Formula	Case	Functional	Remark	Indium-115 quadrupolar coupling C_Q [MHz]
InGaZnO4 (amorphous, quench rate = 270 K/ps)	In atom (bonded to 7 O; 2.78 Å from the defect) at interstitial H (charge +1; as a hydroxyl; nearest metals In at 2.6 Å, In at 2.7 Å, In at 2.8 Å, Ga at 2.8 Å and Zn at 2.9 Å)	LAK on r2SCAN geometries	such values missed their lab check, which had only other elements; a learned potential made the glass; includes a lasting rearrangement of the glass	-123